brookite TiO₂ (space group No. 61), -0.8% biaxial strain in the (010) plane by DFT-PBE => E_strained − E_unstrained 1.271 meV/atom, mean in-plane normal stress in the tension-positive convention -2.136 GPa
TiGeSi (space group No. 22), -3% uniaxial strain along [001] by PET-OMat-S (machine-learned potential) => E_strained − E_unstrained 14.09 meV/atom, σ (uniaxial, tension positive) -10.17 GPa
WMo2Si6 (space group C222), -1.6% uniaxial strain along [001] by DFT-PBE => E_strained − E_unstrained 4.026 meV/atom, σ (uniaxial, tension positive) -6.003 GPa
TaW6 (space group I4/mmm), -0.75% biaxial strain in the (001) plane by EAM (force field) => E_strained − E_unstrained 2.837 meV/atom, mean in-plane normal stress in the tension-positive convention -3.775 GPa